Computed values

| Compound | Space group | Theory | DOS near EF (about ±0.4 eV) [states/eV per atom] | DOS spin polarization near EF [%] | Largest single-site spin moment (m_max) [Bohr magnetons] |
|---|---|---|---|---|---|
| S₃Se₅Sn₃V | No. 156 | GAM | 0.455 | 20.45 | 1.993 |